{"formula": "one-monolayer-thick SnS nanosheet adopting the SnS structure type", "case": "at +4% strain along the zigzag axis with the other axis held, uniform polarization reversal at fixed lattice, s is the path length over all atoms", "xc": "r2SCAN+rVV10", "remark": "not checked against measurements", "off-centre displacement of the metal atoms along the armchair axis at s = 0.12 Å [Å]": 0.38, "off-centre displacement of the metal atoms along the armchair axis at s = 0.23 Å [Å]": 0.30, "off-centre displacement of the metal atoms along the armchair axis at s = 0.37 Å [Å]": 0.21, "off-centre displacement of the metal atoms along the armchair axis at s = 0.48 Å [Å]": 0.12, "off-centre displacement of the metal atoms along the armchair axis at s = 0.62 Å [Å]": 0.00}